Simulation summary

HSE06 ΔSCF on r²SCAN+rVV10 geometries run on hydroxylated monoclinic HfO2(-111), with 2.3 terminal OH and 2.3 bridging OH per nm², surface Hf atom (bonded to 6 O and H; 1.6 Å below the adsorbate-free surface's top heavy atom) beside intact adsorbed SiHMe3, coverage 0.76 per nm² (remark: its lab check passed, but had no case like this; less sure for a transition metal in a compound) finished: core-level Hf 4f7/2 binding-energy shift (relative to the substrate's own line) = 0.22 eV
transition-state theory with Eckart tunneling on PW6B95-D3(BJ)//ωB97X-D3(BJ) run on gas-phase addition pathway from WOCl4 + H2O to W(OH)2Cl4 (remark: not checked against measurements; may be far slower at low pressure) finished: log10 of the rate constant in cm³ molecule⁻¹ s⁻¹ (100 °C, high-pressure limit) = -25.2, log10 of the rate constant in cm³ molecule⁻¹ s⁻¹ (200 °C, high-pressure limit) = -22.8, log10 of the rate constant in cm³ molecule⁻¹ s⁻¹ (300 °C, high-pressure limit) = -21.1, log10 of the rate constant in cm³ molecule⁻¹ s⁻¹ (400 °C, high-pressure limit) = -19.9
ωB97M-V/C-PCM//B3LYP-D4 run on B–O bond cleavage in B(OH)2-OB(OH)2 (a cluster model of B2O3) by HF together with H3O⁺ in aqueous solution, 3 further explicit waters, etchant at 1 mol/L, its parts already together, an alternative to the lowest path found, associative path (remark: this method missed its lab check) finished: Gibbs energy barrier at 25 °C (largest rise from the reactants or any minimum reached first) = 55.0 kJ/mol
r²SCAN+rVV10 run on hydroxylated (101) surface of α-cristobalite SiO2 with 4.9 single silanol groups nm⁻², etch step (*O)3Si(OH) + FNO(g) → (*O)3SiF + OH(NO)(g) (FNO replacing OH), 1.63 nm² cell (remark: not checked against measurements) finished: adsorption energy before reaction (negative if bound) = -0.51 eV, reaction energy (from the separated reactants to the separated products) = -0.43 eV, reaction energy (from the separated reactants to the separated products, at the best site found) = -0.52 eV, reaction energy (from the separated reactants to the adsorbed products, before desorption) = -0.82 eV, desorption energy of the gaseous product = 0.40 eV
r²SCAN + SOC + Boltzmann transport with a constant mean free path run on ZrNiSi (space group No. 62), r2SCAN structure, axes b < a < c (remark: the same calculation in r2SCAN missed its lab check) finished: apparent carrier density from the size of the mean Hall coefficient at 295 K = 0.333 ×10²² cm⁻³, Hall mobility at 295 K per nm of mean free path = 2.02 cm²/(V s)
r²SCAN run on V_O in amorphous In-Ga-Zn-O (In:Ga:Zn = 1:4:1 at. ratio), mean over samples (remark: a learned potential made the glass; not checked against measurements; the RPA puts such levels lower in energy) finished: transition level below conduction band (+2/0, between each charge's most stable site) = -0.12 eV
r²SCAN + T-matrix and Boltzmann transport run on diamond cubic silicon (space group No. 227), substitutional Gd atom, charge +1, Gd relaxed off the site, no free-carrier scattering (remark: this method missed its lab check on dopants that give free carriers) finished: lattice thermal conductivity at 300 K (1e17 defects/cm³) = 163 W/(m K), lattice thermal conductivity at 300 K (1e18 defects/cm³) = 150 W/(m K), lattice thermal conductivity at 300 K (1e19 defects/cm³) = 109 W/(m K), lattice thermal conductivity at 300 K (1e20 defects/cm³) = 44.4 W/(m K)
PBE0-D3(BJ)//ωB97X-D3(BJ) run on gas-phase dissociative ionization e⁻ + GeCl3(dmae) → GeCl2(dmae)⁺ + Cl + 2 e⁻, dmae: 2-dimethylaminoethoxo (remark: not checked against measurements) finished: thermochemical threshold energy at 0 K = 9.39 eV
r²SCAN+rVV10 run on wurtzite GaN with Y on 33.3% of the cation sites, (0001) film at +2% biaxial strain, one quasi-random Ga32Y16N48 cell finished: density = 5.551 g/cm³, effective polar phonon frequency (perpendicular to c) = 460 cm-1, effective polar phonon frequency (along c) = 371 cm-1
ωB97M-V//ωB97X-D3(BJ) run on gas-phase dissociative ionization e⁻ + MoCl3(NEtMe) → MoCl2(NEtMe) + Cl⁺ + 2 e⁻ (remark: not checked against measurements) finished: thermochemical threshold energy at 0 K = 16.37 eV
transition-state theory on rev-vdW-DF2//r²SCAN+rVV10 run on bare (0001) face of cobalt, tetrakis(dimethylamido)hafnium adsorbed on a full inhibitor layer of 3-hexyne (bound by hexyne → C6H9* + ½ H2; 3.4 per nm²), less one molecule per cell,, 1.47 nm² cell (remark: not checked against measurements; with estimated vibrations) finished: log10 of the rate constant of molecular desorption in s⁻¹ (150 °C) = 12.0
r²SCAN ΔSCF run on InGaZnO4 (amorphous, low density, 4.75 g/cm³), metal with a share of the trapped electrons at interstitial H (charge -1; with two electrons trapped on metals) (remark: not checked against measurements; a learned potential made the glass; without the cell's charged background, about 0.2 eV higher per unit of positive charge; some sites may ionize in a larger cell; some sites include a lasting rearrangement of the glass; most sites are probably less stable than at charge +1) finished: core-level In 3d binding-energy shift (relative to its element's mean in the defect-free film, mean over 32 sites where that is In) = -0.59 eV, core-level In 3d binding-energy shift (relative to its element's mean in the defect-free film, lowest of 32 sites where that is In) = -1.55 eV, core-level In 3d binding-energy shift (relative to its element's mean in the defect-free film, highest of 32 sites where that is In) = 0.01 eV, core-level In 3d binding-energy shift (relative to its element's mean in the defect-free film, mean over the 6 sites where it's bonded to 2 O) = -0.53 eV, core-level In 3d binding-energy shift (relative to its element's mean in the defect-free film, mean over the 17 sites where it's bonded to 3 O) = -0.58 eV, core-level In 3d binding-energy shift (relative to its element's mean in the defect-free film, mean over the 6 sites where it's bonded to 4 O) = -0.67 eV
r²SCAN run on amorphous In-Ga-Zn oxide (In:Ga:Zn = 3:1:2), Ga atom (bonded to 5 O; 2.97 Å from the defect) at interstitial H (charge +1; as a hydroxyl; nearest metals In at 2.5 Å, Zn at 2.5 Å, Zn at 2.5 Å, Ga at 2.7 Å and Ga at 3.0 Å) (remark: not checked against measurements; a learned potential made the glass; without the cell's charged background, about 0.2 eV higher per unit of positive charge; with the core hole its sign may differ) finished: initial-state Ga 1s binding-energy shift (relative to its element's mean in the defect-free film) = -0.10 eV, initial-state Ga 1s binding-energy shift (relative to the same atom without the defect) = -0.02 eV
r²SCAN+rVV10 run on NiCl2(10-14), reaction NiBr* + Cl* + HBr(g) → NiBr2* + HCl(g) at a top Ni atom (originally bonded to 5 Cl), 1.44 nm² cell (remark: not checked against measurements) finished: reaction energy of the ligand's uptake = -0.13 eV
HISS run on O-deficient site (V_O) with 2 F added, close to the a-HfO2/a-InGaZnO4 interface, 0.8 Å into the amorphous InGaZnO4 from interface 1 (remark: one site in one model; includes a wider rearrangement of the stack; not checked against measurements) finished: binding energy (positive if bound) relative to 2 free F atoms (charge 0 before and after) = 10.68 eV
G₀W₀@r²SCAN + r²SCAN relaxation energies run on HfSiO4 (space group I41/amd), interstitial Ru (remark: a lower state may be missing; less sure for a partly filled d or f shell; the host's gap may be too narrow; not converged with the cell's size; not checked against measurements) finished: transition level above valence band (0/-2) = 5.56 eV
r²SCAN run on ordered Hf0.5Zr0.5O2 (space group No. 7), F on the O site neighboring N on the O site, polar orthorhombic phase, Hf and Zr in alternate (001) planes, charge +2, on the O site with 2 Hf at 2.04 to 2.13 Å and 1 Zr at 2.17 Å and the O site with 2 Zr at 2.04 to 2.16 Å and 1 Hf at 2.13 Å finished: Bader charge of Hf (one atom 2.7 Å from the defect's centre) = 2.67 e, Bader charge of Hf (one atom 3.0 Å from the defect's centre) = 2.68 e, Bader charge of O (mean over 2 atoms 3.2 Å from the defect's centre) = -1.33 e, Bader charge of O (one atom 3.3 Å from the defect's centre) = -1.32 e, Bader charge of Hf (one atom 3.6 Å from the defect's centre) = 2.64 e, Bader charge of O (mean over 2 atoms 3.8 Å from the defect's centre) = -1.33 e
r²SCAN on r²SCAN+rVV10 geometries run on clean RuAl(110) surface, N atom (bonded to 2 C and Hf, and to Ru of the surface; one of 2 alike) of intact adsorbed HfCp(NMe2)3, coverage 1.00 per nm² (remark: partly dissociated, with a bond stretched by over 18%; at best metastable, as a reacted form is lower) finished: Bader charge of N (ground state) = -1.22 e, Bader charge of N (with the core hole, counting its charge) = -1.19 e, adsorbate's gain of Bader electrons with the core hole (which overstates the charge transfer) = 0.66
HSE06 on r²SCAN+rVV10 geometries run on a free-standing (110) film of 8 cation layers cut from cubic (fluorite, Fm-3m) CeO2, with 2 × (O replaced by NH) on each face per 42 Å² cell (remark: not checked against measurements; sensitive to the arrangement of H; the k-mesh can miss a band edge) finished: electron affinity (from the bulk band edge, mean of both faces) = 2.71 eV
r²SCAN ΔSCF on HSE06 geometries run on HfO2/SiO2 bilayer on (001)-oriented Si0.75Ge0.25 epitaxially strained to the Si lattice, O atom (bonded to 2 Si at 1.64 Å with an angle of 164°; 2.4 Å into the amorphous SiO2 from the Si0.75Ge0.25/SiO2 interface at the channel's upper face) in a stack (remark: atoms' shifts narrowly missed their lab check; one small model of the interface; the alloy is an ordered stand-in) finished: core-level O 1s binding-energy shift (relative to the mean line inside the amorphous SiO2 on the channel's upper face) = 0.12 eV
rev-vdW-DF2 + harmonic transition-state theory run on nitrogen outdiffusion at the ruthenium (0001) surface, the most weakly bound atom of an adsorbed layer of 10.5 N atoms/nm² (6 per cell), with the others left on the surface, from its most stable site up to 2.15 Å deep to that on the surface (remark: not checked against measurements) finished: log10 of the rate constant in s⁻¹ (200 °C) = -1.5, log10 of the rate constant in s⁻¹ (300 °C) = 1.1, log10 of the rate constant in s⁻¹ (400 °C) = 2.9
ωB97M(2)//PBE0-D3(BJ) run on the gas-phase reaction [Mo(OH)4]2 → 2 Mo(OH)4 (remark: not checked against measurements; a ground state's spin is unsure) finished: dissociation enthalpy at 298 K = 193.7 kJ/mol
rev-vdW-DF2//r²SCAN+rVV10 run on GaF3(01-12), fivefold site, ligand transfer F* + SiCl2(CH3)2 → Cl* + SiFCl(CH3)2, which hands Cl to a top Ga atom (originally bonded to 5 F), 2.01 nm² cell (remark: r2SCAN+rVV10 missed its lab check on barriers) finished: activation barrier (from the adsorbed state) = 0.48 eV, transition-state energy (relative to the separated reactants) = -0.42 eV, reverse barrier (from the adsorbed products) = 0.88 eV
PBE0-D3(BJ)//ωB97X-D3(BJ) run on reactant complex of the gas-phase addition Ta((CH3)3CN)(N(CH3)2)3 + N2H4 → Ta((CH3)3CNH)(N(CH3)2)3(NH2NH), singlet (remark: not checked against measurements) finished: enthalpy at 298 K relative to the separated reactants = -39.6 kJ/mol
optB88-vdW//PBE0-D3(BJ) run on gas-phase reaction Al(CH3CH2CH2CH2)(CH3)2 → Al(C2H5)(CH3)2 + C2H4 (remark: not checked against measurements) finished: reaction enthalpy at 298 K = 97.2 kJ/mol
optB86b-vdW on r²SCAN geometries run on scandium trialuminide (space group No. 221), Pd on the Al site, rich limits set by the pure elements or spontaneous vacancies, ignoring other compounds (remark: not checked against measurements) finished: solution energy (Al-rich, Pd from bulk Pd) = -1.20 eV, solution energy (Sc-rich, Pd from bulk Pd) = -1.84 eV
HSE06-D3(BJ)//r²SCAN+rVV10 run on β-Si3N4 (0001) surface with NH2 and NH densities of 6.0 and 6.0 nm⁻², respectively, reaction N-HfCl(NH2)2* + NH3 → N-Hf(NH2)3* + HCl (co-reactant's ligand exchange; following N-H* + HfCl4 → N-HfCl3* + HCl and then N-HfCl3* + NH3 → N-HfCl2(NH2)* + HCl and then N-HfCl2(NH2)* + NH3 → N-HfCl(NH2)2* + HCl; the grafted Hf is bonded to one N and three NH2 of the surface), 1.50 nm² cell (remark: r2SCAN+rVV10 missed its lab check on barriers) finished: activation barrier (from the adsorbed state) = 0.90 eV, transition-state energy (relative to the separated reactants) = 0.41 eV, reverse barrier (from an intermediate) = 0.91 eV, overall barrier (largest rise from any state to a later one, desorption included) = 2.14 eV
r²SCAN + SOC run on CsCl-type MgRh (space group No. 221) (remark: not checked against measurements) finished: squared Drude plasma energy = 50.8 eV²
HSE06 on r²SCAN+rVV10 geometries run on antipolar orthorhombic (Pbca) ZrO2 with Ge on 6.25% of cation sites and uncompensated O vacancies on 1.56% of O sites, stress-free, one quasi-random Zr30Ge2O63 cell (remark: not checked against measurements) finished: calculated band gap (counting any defect levels) = 3.80 eV
harmonic transition-state theory on r²SCAN+rVV10//rev-vdW-DF2 run on decomposition of adsorbed CH3C to adsorbed CH3 and adsorbed atomic carbon on Al/Co-terminated CoAl(110) (remark: the same calculation in rev-vdW-DF2 missed its lab check on barriers; the slab's lower magnetic state isn't used) finished: log10 of the forward rate constant in s⁻¹ (200 °C) = -4.0, log10 of the forward rate constant in s⁻¹ (300 °C) = -1.0, log10 of the forward rate constant in s⁻¹ (400 °C) = 1.1
rev-vdW-DF2 run on H2O* + I* → HI* + OH* on W(110) (remark: this method missed its lab check) finished: activation barrier from the separately adsorbed reactants = 1.19 eV
ωB97M-V/SMD//B3LYP-D4 run on transition state 2 of the SiF3-OSiH3 + NH2O⁻ reaction in aqueous solution (Si–O scission, cluster model of SiO2), 3 further explicit waters, etchant at 1 mol/L, associative path; at this point: Si-O forms and H transfer finished: Si-O Wiberg bond order (bond to the leaving group) = 0.67, intrinsic atomic orbital charge on the central Si = 1.97 e, intrinsic atomic orbital charge on the leaving O = -1.03 e, Si-O Wiberg bond order (forming bond) = 0.10